Simulation summary

Compound; Space group; System; Method; Remark; Result
amorphous In-Ga-Zn oxide (In:Ga:Zn = 1:2:1); -; "O atom (neighbours Ga at 1.82 Å (which has 4 O), Ga at 1.87 Å (4 O), In at 2.27 Å (6 O); 2.66 Å from the defect) at an O vacancy (charge +2; the missing O was bonded to 2 Ga and 1 Zn; nearest metals Ga at 2.5 Å, Zn at 2.7 Å, Ga at 2.7 Å, Ga at 2.9 Å and Ga at 3.1 Å)"; HSE06 on r2SCAN geometries; "such values missed their lab check; a learned potential made the glass"; "C_Q (e²qQ/h) of ¹⁷O 5.30 MHz; electric field gradient asymmetry parameter 0.53"
hexagonal lanthanum oxide; -; Sn_La defect, net spin 0 μB at charge +1 and 1 μB at charge 0, in a metastable form at charge 0; DD-r2SCAN; "one charge is never the lowest (negative U); the carrier changes its orbital on the way; one vibration describes it poorly; the host also self-traps holes; such barriers missed their lab check, and real ones can be far lower"; classical thermal barrier for hole capture from the 1D configuration-coordinate model, starting charge state 0 1.24 eV
α-cristobalite SiO2(101) with 4.9 single silanols per nm²; -; band of the O-H stretch of OH bonded to Si (one mode per cell) at the reacting site after the step Ru(chd)(CO)3 → Ru(chd)(CO)2* + CO (chd = 1,3-cyclohexadiene), 1.6 nm² cell; DFT (PBEsol); "such values missed their lab check in r2SCAN+rVV10; the product may have lower forms"; harmonic vibrational frequency 3709 1/cm
bare Al(111); -; adsorbed product of the step WF5* → WF4* + F* (earlier: WF6 dissociates at its bond to F), coverage 0.91 per nm²; r2SCAN on r2SCAN+rVV10 geometries; "not fully relaxed in its magnetic state; may be in another magnetic state; the product may have lower forms"; work function Φ of the adsorbate/substrate system 4.39 eV
wurtzite ZnO(101̄0) face after fluorination to 11.9 F atoms per nm²; -; "Cl atom (in Cl4Ta; bonded to Ta, and to Zn of the surface; one of 2 alike) of reacted TaCl5 (split into Cl4Ta (on F, O and Zn) and Cl (on Zn)), coverage 0.75 per nm²"; PBEsol ΔSCF on r2SCAN+rVV10 geometries; "its lab check passed, but had no case like this; the surface is metastable, as it has a lower form; other products may be lower"; Cl 2p3/2 BE (vs. E_vac of the adsorbate-free surface, one-point calibration to experiment) 205.93 eV
O vacancy near the interface of SiO₂ on the polar faces of GaN; -; 3.0 Å into the amorphous SiO2 from interface 1, the Ga face, (0001), of GaN against SiO2, total charge 0, reaction: among the atoms of Si-Si + HF, a step that breaks Ga-F, Si-Si and O-H and forms Ga-H, Si-F and Si-F; r2SCAN + transition-state theory with a kT/h prefactor; "one path at one site in one model; a more direct path may be much lower; more than one step, with one saddle converged; not checked against measurements"; "log₁₀ of the forward reaction rate (s⁻¹) including zero-point energy at 125 °C -2.4; log₁₀ of the forward reaction rate (s⁻¹) including zero-point energy at 400 °C 4.1; decadic logarithm of the ZPVE-corrected rate constant of the reverse reaction in s⁻¹ at 125 °C -19.0; decadic logarithm of the ZPVE-corrected rate constant of the reverse reaction in s⁻¹ at 400 °C -5.7"
ligand redistribution ZrF₄(g) + TiCl₄(g) → ZrClF₃(g) + TiCl₃F(g); -; -; PW6B95-D3(BJ)//ωB97X-D3(BJ); not checked against measurements; Δ_rH(298 K) 0.6 kJ mol⁻¹
monoclinic hafnium oxide; P2₁/c; Ti_Hf–Nᵢ center, net spin 0 μB at charge +3 and 1 μB at charge +2, in a metastable form at charge +3; HISS; such values missed their lab check; "Franck–Condon relaxation energy in charge state +3 after a vertical transition from charge state +2 1.51 eV; HR factor, q = +3, starting at the q = +2 geometry 33; effective phonon energy ħΩ in charge state +3, along the +3/+2 configuration coordinate 41 meV; Franck–Condon relaxation energy in charge state +2 after a vertical transition from charge state +3 1.56 eV; HR factor, q = +2, starting at the q = +3 geometry 35; effective phonon energy ħΩ in charge state +2, along the +3/+2 configuration coordinate 40 meV"
otherwise hydrogen-covered silicon (001)-(2×1) surface; -; "reaction PHC(CH3)3* → PH2* + CH2C(CH3)2(g) (β-hydride elimination; the group's β H atom goes to the P atom that bore the alkyl) at the two atoms of one dimer (Si-PHC(CH3)3 and Si-H), 2.36 nm² cell"; r2SCAN+rVV10; not checked against measurements; "energy of reaction to the separated products 1.18 eV; surface reaction energy excluding product desorption 0.90 eV; product desorption energy 0.28 eV"
O3 adsorbed on β-Si3N4(0001) with 6.0 Cl and 6.0 NH per nm²; -; coverage 0.67 per nm², intact; rev-vdW-DF2//r2SCAN+rVV10; "not checked against measurements; at best metastable, as a reacted form is lower in r2SCAN+rVV10"; adsorption energy (negative if bound) -0.16 eV
amorphous indium zinc oxide with an atomic In:Zn ratio of 2:1; -; In atom (bonded to 5 O at 2.04 to 2.26 Å), defect-free, quenched sample 5; r2SCAN with semicore states; "such values missed their lab check, which had only other elements; a learned potential made the glass"; ¹¹⁵In C_Q 130 MHz
amorphous InGaZnO_x (In/Ga/Zn molar ratio 3/2/1); -; "O atom (neighbours Ga at 1.90 Å (which has 4 O), Ga at 1.94 Å (3 O), Zn at 2.09 Å (4 O), In at 2.12 Å (6 O); 2.84 Å from the defect) at an O vacancy holding one H (charge -1; as H on metal; the missing O was bonded to 1 In, 1 Ga and 1 Zn; nearest metals In at 1.7 Å, Ga at 1.8 Å, Ga at 2.7 Å, Ga at 3.1 Å and In at 3.7 Å)"; DFT (r2SCAN); "not checked against measurements; a learned potential made the glass; metals trap two of the electrons, and in HSE06 such forms are almost never as stable as charge +1; includes a lasting rearrangement of the glass; without the cell's charged background, about 0.2 eV higher per unit of positive charge; with the core hole its sign may differ"; "O 1s binding energy shift without final-state effects, relative to the O average in the defect-free film 0.70 eV; initial-state oxygen 1s core-electron binding energy minus that of the same atom without the defect 0.88 eV"